DFT results

## Er5Tl3 in I4/mcm
r2SCAN+rVV10 results
ρ: 11.01 g/cm^3
formation energy with respect to competing phases: 27 meV atom⁻¹
total DOS at the Fermi energy: 0.44 per eV per atom

## La4Zn2O in I4/mmm
DFT-r2SCAN results
ρ: 6.18 g/cm^3
formation energy with respect to competing phases: 40 meV atom⁻¹
cohesive energy (E_coh): 4.11 eV per atom
total DOS at the Fermi energy: 0.41 per eV per atom

## monoclinic Sc₂Hf₂N₃ in #12
r2SCAN+rVV10 results
ρ: 8.83 g/cm^3
formation energy with respect to competing phases: 69 meV atom⁻¹
cohesive energy (E_coh): 7.03 eV per atom
total DOS at the Fermi energy: 0.27 per eV per atom

## Ruddlesden-Popper Sr₂TiO₄ in #139
r2SCAN+U+rVV10 results
ρ: 5.05 g/cm^3
formation energy with respect to competing phases: -10 meV atom⁻¹
expt.: density = 4.7 g/cm³

## Ag16Cu8P8PoS31 in P1
DFT-r2SCAN results
ρ: 4.74 g/cm^3
formation energy with respect to competing phases: 21 meV atom⁻¹
cohesive energy (E_coh): 3.37 eV per atom

## Ti2SiN in P63/mmc
r2SCANh results
ρ: 4.73 g/cm^3
formation energy with respect to competing phases: 62 meV atom⁻¹

## orthorhombic Ca₃Ir₂In₂ in #57
DFT-r2SCAN results
ρ: 7.15 g/cm^3
formation energy with respect to competing phases: 55 meV atom⁻¹
cohesive energy (E_coh): 4.13 eV per atom
total DOS at the Fermi energy: 0.44 per eV per atom

## orthorhombic YMoB₄ in #55
r2SCAN+rVV10 results
ρ: 5.99 g/cm^3
formation energy with respect to competing phases: -42 meV atom⁻¹
cohesive energy (E_coh): 6.61 eV per atom

## orthorhombic Cd₂ZnSe₃ in #44
DFT-r2SCAN results
ρ: 5.48 g/cm^3
formation energy with respect to competing phases: 9 meV atom⁻¹
cohesive energy (E_coh): 2.65 eV per atom

## Ba7Ca(O2)8 in Cm
DFT-PBEsol results
ρ: 5.49 g/cm^3
formation energy with respect to competing phases: 24 meV atom⁻¹

## La2Ni2In in Pbam
DFT-r2SCAN results
ρ: 7.40 g/cm^3
formation energy with respect to competing phases: -8 meV atom⁻¹
cohesive energy (E_coh): 4.36 eV per atom
total DOS at the Fermi energy: 0.61 per eV per atom

## monoclinic Li₂Ga₂TeS₃ in #5
r2SCAN+rVV10 results
ρ: 3.58 g/cm^3
formation energy with respect to competing phases: 25 meV atom⁻¹
cohesive energy (E_coh): 3.68 eV per atom

## monoclinic NbV₃Sb₄O₂₀ in #3
r2SCAN+rVV10 results
ρ: 5.06 g/cm^3
formation energy with respect to competing phases: 179 meV atom⁻¹
cohesive energy (E_coh): 5.09 eV per atom

## tetragonal Ni₆Cd₂CN in #123
DFT-r2SCAN results
ρ: 8.98 g/cm^3
formation energy with respect to competing phases: 9 meV atom⁻¹
cohesive energy (E_coh): 4.29 eV per atom
total DOS at the Fermi energy: 0.53 per eV per atom

## orthorhombic KAg₂TaSe₄ in #40
r2SCAN+rVV10 results
ρ: 5.35 g/cm^3
formation energy with respect to competing phases: 18 meV atom⁻¹
cohesive energy (E_coh): 4.03 eV per atom

## GdScGe2O7 in C2
DFT-r2SCAN results
ρ: 5.24 g/cm^3
formation energy with respect to competing phases: 3 meV atom⁻¹
cohesive energy (E_coh): 6.02 eV per atom

## cubic HgZn₇In₁₆O₃₂ in #215
r2SCANh results
ρ: 6.98 g/cm^3
formation energy with respect to competing phases: 34 meV atom⁻¹

## triclinic Mn₄Rh₃Ga₂ in #2
DFT-r2SCAN results
ρ: 8.80 g/cm^3
formation energy with respect to competing phases: 20 meV atom⁻¹
cohesive energy (E_coh): 4.37 eV per atom
total DOS at the Fermi energy: 0.40 per eV per atom

## Zr3NbN2 in Cmcm
DFT-r2SCAN results
ρ: 7.07 g/cm^3
formation energy with respect to competing phases: 68 meV atom⁻¹
cohesive energy (E_coh): 6.79 eV per atom
total DOS at the Fermi energy: 0.40 per eV per atom

## BiGa7P8Se32 in I222
optB86b-vdW results
ρ: 4.31 g/cm^3

## orthorhombic CaLaPt₂ in #38
DFT-r2SCAN results
ρ: 9.83 g/cm^3
formation energy with respect to competing phases: -26 meV atom⁻¹
cohesive energy (E_coh): 5.49 eV per atom
total DOS at the Fermi energy: 0.48 per eV per atom

## orthorhombic NaPt₃O₆ in #65
DFT-r2SCAN results
ρ: 10.12 g/cm^3
formation energy with respect to competing phases: -21 meV atom⁻¹
cohesive energy (E_coh): 4.38 eV per atom
total DOS at the Fermi energy: 0.16 per eV per atom

## SrFeTeO6 in C2
r2SCAN+rVV10 results
ρ: 5.02 g/cm^3
formation energy with respect to competing phases: -12 meV atom⁻¹
cohesive energy (E_coh): 4.79 eV per atom

## tetragonal FeNi₂ in #141
DFT-r2SCAN results
ρ: 8.73 g/cm^3
formation energy with respect to competing phases: 15 meV atom⁻¹
cohesive energy (E_coh): 4.76 eV per atom
total DOS at the Fermi energy: 0.95 per eV per atom
expt.: FeNi2 (awaruite, Pm-3m): density = 8.1 g/cm³ (natural mineral, specific gravity, minor Co, S and SiO2)